Crystal, Case, Functional, Spin population summed over all Ag atoms [electrons], Spin population summed over all C atoms [electrons], Spin population summed over all Si atoms [electrons]
zinc blende SiC, "Ag on the Si site (Ag_Si), spin-3/2 defect in the 0 charge state, nearly tetrahedral (Td) symmetry, 3C host", PBEsol on HSE06 geometries, 0.44, 2.25, 0.31